DFT results

* RbLiPtF6 (P312): PBEsol lowest ω_opt(Γ) (< 0 if imaginary) 60.83 cm^-1